DFT results

| crystal | case | method | remark | q_IAO(O) in the ground state [e] |
|---|---|---|---|---|
| SiO2 on Si(001) (model 4) | O atom (bonded to 1 Si at 1.65 Å; 0.0 Å from the defect's centre; 7.4 Å into the amorphous SiO2 from the interface) at an O dangling bond (backed by one Si) (charge 0; spin moment 1 μB; 7.4 Å into the amorphous SiO2 from the interface) in a stack | DFT-HSE06 | one small model of the interface | -0.48 |
| cation-terminated In0.5Ga0.5As(001)/Al2O3 heterostructure | O atom (bonded to 3 Al at 1.77 to 1.80 Å; 5.1 Å into the amorphous Al2O3 from the interface) in a stack | DFT-HSE06 | one small model of the interface; the alloy is an ordered stand-in | -0.90 |
| Al-doped HfO2/SiO2/Si(001) | O atom (bonded to 2 Si at 1.61 to 1.62 Å with an angle of 132°; 2.9 Å into the amorphous SiO2 from the Si/SiO2 interface at the channel's upper face) in a stack | DFT-HSE06 | one small model of the interface | -0.94 |
| orthorhombic Hf0.5Zr0.5O2(100) on amorphous SiO2 | O atom (bonded to 2 Hf at 2.11 to 2.23 Å and 2 Zr at 2.13 to 2.22 Å; 2.4 Å from the defect's centre; 5.0 Å into the orthorhombic Hf0.5Zr0.5O2 from the interface) at an O vacancy (charge -2; 5.7 Å into the orthorhombic Hf0.5Zr0.5O2 from the interface) in a stack | DFT-HSE06 | one small model of the interface; the alloy is an ordered stand-in | -0.77 |
| a-ZrO2 on a-Al2O3 | O atom (bonded to 3 Al at 1.73 to 1.90 Å; 2.2 Å from the defect's centre; 2.0 Å into the amorphous Al2O3 from the interface) at interstitial H (charge -1; 2.0 Å into the amorphous Al2O3 from the interface) in a stack | DFT-HSE06 | one small model of the interface; includes a wider rearrangement of the stack | -0.90 |
| amorphous SiO2 film on a β-Ga2O3(-201) substrate | O atom (bonded to 1 Si at 1.66 Å and 2 Ga at 1.97 to 2.29 Å; 1.1 Å into the β-Ga2O3 from the interface) in a stack | DFT-HSE06 | one small model of the interface | -0.84 |
| Si4O5N2 on (001)-oriented Si | O atom (bonded to 2 Si at 1.62 to 1.66 Å with an angle of 121°; 3.3 Å from the defect's centre; 1.8 Å into the Si from the interface) at a Si dangling bond (backed by three Si, a model of the Pb1 centre) (charge +1; 1.4 Å into the Si from the interface) in a stack | DFT-HSE06 | one small model of the interface | -0.91 |
| Hf0.5Zr0.5O2/SiO2 on a (001)-oriented silicon substrate | O atom (bonded to 2 Si at 1.64 to 1.65 Å with an angle of 167°; 2.6 Å into the amorphous SiO2 from the Si/SiO2 interface at the channel's lower face) in a stack | DFT-HSE06 | one small model of the interface | -0.92 |
| a-Al2O3 on a-InGaZnO4 | O atom (bonded to 1 H at 0.98 Å, 1 Ga at 1.91 Å and 1 Zn at 1.92 Å; bonded to the added H; 1.7 Å into the amorphous InGaZnO4 from the interface) at an O vacancy with added 2 H (charge +4; 1.8 Å into the amorphous InGaZnO4 from the interface) in a stack | DFT-HSE06 | one small model of the interface; includes a wider rearrangement of the stack; atoms move off their sites; the passivant doesn't stay bonded at the defect; the defect has rebonded away from its first site | -0.85 |
| orthorhombic-phase (100) HfO2 on top of a-SiO2 | O atom (bonded to 2 Si at 1.62 Å with an angle of 121°; 6.2 Å into the amorphous SiO2 from the interface) in a stack | DFT-HSE06 | one small model of the interface | -0.92 |
| amorphous HfO2 on amorphous InGaZnO4 | O atom (bonded to 3 Hf at 1.97 to 2.26 Å; 5.7 Å into the amorphous HfO2 from the interface) in a stack | DFT-HSE06 | one small model of the interface | -0.77 |
| SiO2 on 4H-SiC(0001) and (000-1) | O atom (bonded to 2 Si at 1.60 to 1.61 Å with an angle of 144°; 5.6 Å into the amorphous SiO2 from the interface at the Si face (0001) of 4H-SiC) in a stack | DFT-HSE06 | one small model of the interface | -0.93 |
| SiO2 on (110)-oriented Si0.75Ge0.25 strained to match the silicon lattice | O atom (bonded to 2 Si at 1.62 to 1.63 Å with an angle of 145°; 5.5 Å into the amorphous SiO2 from the interface) in a stack | DFT-HSE06 | one small model of the interface | -0.91 |
| HfO2 on GaN(0001) | O atom (bonded to 1 Ga at 1.90 Å and 3 Hf at 2.10 to 2.49 Å; 0.9 Å into the amorphous HfO2 from the interface at the Ga face (0001) of GaN) in a stack | DFT-HSE06 | one small model of the interface | -0.79 |
| amorphous Al2O3 on amorphous In3GaZn2O8 | O atom (bonded to 1 H at 1.01 Å, 1 Zn at 2.05 Å and 2 In at 2.19 to 2.34 Å; bonded to the added H; 4.0 Å into the amorphous In3GaZn2O8 from the interface) at an O vacancy with added 2 H (charge +4; 5.7 Å into the amorphous In3GaZn2O8 from the interface) in a stack | DFT-HSE06 | one small model of the interface; includes a wider rearrangement of the stack; the passivant doesn't stay bonded at the defect; the defect has rebonded away from its first site | -0.87 |
| a-Al2O3 on a-InGaZn4O7 | O atom (bonded to 2 Al at 1.73 to 1.78 Å and 1 Zn at 2.10 Å; 2.6 Å from the defect's centre; 0.2 Å into the amorphous InGaZn4O7 from the interface) at C on O's site with added H (charge -1; 1.6 Å into the amorphous InGaZn4O7 from the interface) in a stack | DFT-HSE06 | one small model of the interface; a lower structure may be missing | -1.02 |